Simulation summary

Formula  Symmetry  Case  Method  Remark  Result
As2S3  -  sheet  PBE  -  energy of formation -0.13 eV per atom
WMoSTe3  P3m1, no. 156  neutral Mo vacancy, 24-atom simulation cell  r²SCAN+rVV10  doubtful  net spin moment of the cell 0.375 μB; largest spin moment on one atom 0.067 μB
FeCoNi2B2  Fmm2, no. 42  (110) facet, 3.6 Å thick film  LDA  doubtful: it includes the strain energy of another functional's geometry  surface energy 3.21 J/m²
GaAl2N3  P3m1, no. 156  neutral N vacancy (site 5 of 6), 48-atom supercell, elemental reference states  PBE  -  defect formation energy 5.57 eV